We ran DFT-r2SCAN on Ca solute in Al2Au (space group No. 225) (rich limits set by the pure elements or spontaneous vacancies, ignoring other compounds) (remark: this method missed its lab check; may not be converged with the cell's size; this route is in doubt) and found that its Au-rich equilibrium activation enthalpy of diffusion via V_Al, with its most stable site as the zero of energy is 1.66 eV and its activation energy for Al-vacancy-mediated diffusion at equilibrium under Al-rich conditions, referenced to the most stable site is 2.38 eV.